Calculated properties

lanthanum nitride (LaN) (space group #160) by HSE06 => calculated smallest direct band-gap energy Eg,dir 1.66 eV
ZnAu3Ba2 (space group #69) by r2SCAN => spectral bandwidth of optical hyperbolicity 0.00 eV, C* 7, lightness index L* 77, a* (+ red, − green) -3, b* color value (+ yellow, − blue) 6, smallest principal value of ħω_p 3.05 eV
W15Te6Se10S14 (space group #174) by r2SCAN with independent particles and HSE06's gap => spread in the absorption edge across light polarizations 1.22 eV, electronic contribution to the relative permittivity at the independent-particle level 12.70, maximum theoretical power conversion efficiency (PCE) of a solar absorber layer 500 nm thick 25.3 %, optical absorption coefficient α at 589 nm 3.31 per μm
(H3O)NO3 (space group R-3) by HSE06 => calculated smallest direct band-gap energy Eg,dir 5.64 eV
germania (GeO2) (space group #162) by r2SCAN => modulus of rigidity (G) 152 GPa, E 381 GPa [expt.: GeO2 (amorphous): Young's modulus = 43 GPa; GeO2 (rutile, P42/mnm): shear modulus = 150.9 GPa (293 K, Hill average of single-crystal elastic constants, ultrasonic pulse)]
M-samarium tantalate by HSE06 (remark: 4f levels left out) => calculated smallest direct band-gap energy Eg,dir 5.89 eV, calculated energy gap including spin-orbit interaction 5.68 eV [expt.: optical gap = 3.68 eV (diffuse reflectance)]
LaLuTi2O5S2 (space group I4mm) by r2SCAN => static εr 49.5
Re2TaB (space group #82) by r2SCAN, with independent particles => film extinction coefficient at 365 nm 2.89, film n at 365 nm 3.34